Simulation summary

Co(Me-amd)2 adsorbed on Al/Co-terminated CoAl(110), Me-amd: N,N'-dimethylacetamidinate; rev-vdW-DF2 (remark: this method missed its lab check); adsorbate binding energy (negative = attractive) -3.69 eV; ΔE_f [Co(s), CH4(g), NH3(g), H2(g) reference] 6.95 eV
Mo(CO)6 on Si0.5Ge0.5(100)-(2×1):H, one H on every dimer atom, molecularly adsorbed at 0.82 per nm²; RPBE-D3//r²SCAN+rVV10 (remark: not checked against measurements; one random arrangement of the alloy); electronic adsorption energy ΔE_ads, exothermic negative -0.41 eV
AlMe2Cl adsorbed on hydroxylated anatase TiO2(001), with 4.7 terminal OH per nm², coverage 0.78 per nm², intact; r²SCAN+rVV10 (remark: not checked against measurements; the real surface's reconstruction is left out; counts from the monomer, though the vapour can be largely dimers; at best metastable, as a reacted form is lower in r2SCAN+rVV10); electronic adsorption energy ΔE_ads, exothermic negative -1.67 eV
CH3* on Si-terminated t-MoSi2(112); r²SCAN+rVV10//rev-vdW-DF2 (remark: the same calculation in rev-vdW-DF2 missed its lab check); adsorbate binding energy (negative = attractive) -2.80 eV; formation energy referenced to gas-phase CH4 and H2 -0.45 eV
enol of pentane-2,4-dione adsorbed on the clean (10-10) face of AlN, molecularly adsorbed at 1.08 per nm²; HSE06-D3//r²SCAN+rVV10 (remark: not checked against measurements; at best metastable, as a reacted form is lower in r2SCAN+rVV10); electronic adsorption energy ΔE_ads, exothermic negative -3.45 eV
SiMe3(OEt) adsorbed on hydroxylated monoclinic HfO2(-111), with 2.3 terminal OH and 2.3 bridging OH per nm², molecularly adsorbed at 0.76 per nm²; HSE06-D3//r²SCAN+rVV10 (remark: not checked against measurements); electronic adsorption energy ΔE_ads, exothermic negative -1.33 eV
NO adsorbed on bare InP(110), coverage 0.68 per nm², intact; rev-vdW-DF2//r²SCAN+rVV10 (remark: the same calculation in r2SCAN+rVV10 missed its lab check; a bond of the surface opens); electronic adsorption energy ΔE_ads, exothermic negative -0.51 eV
HBr on clean C54-TiSi2(001), molecularly adsorbed at 0.64 per nm²; optB88-vdW (remark: not checked against measurements; the thin slab distorts; the surface is metastable, as it has a lower form; at best metastable, as a reacted form is lower in r2SCAN+rVV10); electronic adsorption energy ΔE_ads, exothermic negative -0.60 eV